Computed values

## ZrHf$_{2}$S$_{6}$ (space group R$\bar{3}$), two-dimensional structure, 2-layer stack
PBE+D3(BJ) results
average electron effective mass: 0.46 m0

## scandium aluminate (space group R3c)
DFT-PBEsol results
remark: doubtful
average electron effective mass: 6.09 m0

## ordered Zn$_{0.75}$Cd$_{0.25}$Cl$_{2}$ (space group R$\bar{3}$m)
DFT (LDA) results
average electron effective mass: 0.33 m0

## Sb$_{3}$AsO$_{6}$ (space group P2$_{1}$)
PBE+D3(BJ) results
remark: doubtful
average electron effective mass: 1.08 m0

## AlGa$_{3}$In$_{2}$AsP$_{5}$ (space group P1)
DFT (LDA) results
average electron effective mass: 0.10 m0

## Ga$_{4}$In$_{3}$Al$_{5}$As$_{12}$ (space group P1)
PBE+D4 results
average electron effective mass: 0.04 m0

## Al$_{4}$GaInAs$_{6}$ (space group C222)
PBEsol+D3(BJ) results
remark: doubtful
average electron effective mass: 0.15 m0

## ordered PbS$_{0.2}$Se$_{0.4}$Te$_{0.4}$ (space group R3m)
DFT-PBEsol results
average electron effective mass: 0.12 m0

## CuAgCs$_{2}$O$_{2}$ (space group C2/m)
DFT-PBE results
remark: doubtful
average electron effective mass: 1.73 m0

## MgSn5O6 (space group Pmm2), sheet, 1 layer
r²SCAN+D3(BJ) results
average electron effective mass: 1.49 m0

## ordered Zn$_{0.5}$Cd$_{0.5}$In$_{2}$O$_{4}$ (space group F$\bar{4}$3m)
DFT (LDA) results
average electron effective mass: 0.15 m0

## ordered BeZn$_{2}$Te$_{0.5}$SSe$_{1.5}$ (space group Cm)
DFT-PBEsol results
average electron effective mass: 0.17 m0

## ordered Sb$_{2}$S$_{1.5}$Te$_{1.5}$ (space group Cm)
r²SCAN+D3(BJ)-ATM results
average electron effective mass: 0.23 m0

## ordered Ba$_{0.5}$Sr$_{1.5}$ZrSnO$_{6}$ (space group I4mm)
DFT-PBEsol results
average electron effective mass: 0.32 m0

## MoSeTe (space group P6$_{3}$mc)
rev-vdW-DF2 results
average electron effective mass: 0.53 m0

## SnGaInCd$_{3}$O$_{8}$ (space group Cm)
DFT (LDA) results
average electron effective mass: 0.14 m0

## ordered GeSn$_{0.5}$Si$_{1.5}$N$_{4}$ (space group Pm)
DFT-PBEsol results
average electron effective mass: 0.37 m0

## ordered Mo$_{0.5}$W$_{0.5}$O$_{3}$ (space group P4mm)
DFT-PBE results
remark: doubtful: the gap is so narrow that the bands may be inverted
average electron effective mass: 0.23 m0

## In$_{2}$AlScO$_{6}$ (space group R3)
DFT-PBE results
average electron effective mass: 0.31 m0

## Ta$_{2}$InLuO$_{8}$ (space group P2)
DFT-PBEsol results
average electron effective mass: 1.93 m0

## ordered Hf$_{0.75}$Zr$_{0.25}$Se$_{2}$, two-dimensional structure
DFT-PBE results
remark: doubtful
average electron effective mass: 0.35 m0

## MgZn2CdO4 (space group Pm)
PBEsol+D3 results
average electron effective mass: 0.19 m0

## lead bromide (space group Pnma)
rev-vdW-DF2 results
average electron effective mass: 0.41 m0

## BiSbTe$_{3}$ (space group R3m), two-dimensional structure, 3-layer stack
DFT (LDA) results
average electron effective mass: 0.08 m0